Ru2VGa in Fm-3m, spin-orbit: if heavy by linear response in r²SCAN => electron-phonon coupling λ in r2SCAN, with any correction for spin-orbit coupling 0.11
Sc₂BC₂ in I4/mmm, spin-orbit: if heavy by linear response in r²SCAN => electron-phonon coupling λ in r2SCAN, with any correction for spin-orbit coupling 0.30